Simulation summary

| formula | space group | system | theory | result |
|---|---|---|---|---|
| AlB3N4 | P-43m | - | PBE0@PBE | calculated band gap 5.63 eV |
| zinc telluride (ZnTe) | - | slab model of the (10-10) surface, roughly 7 angstroms thick | HSE06 hybrid DFT | ionization energy 5.69 eV |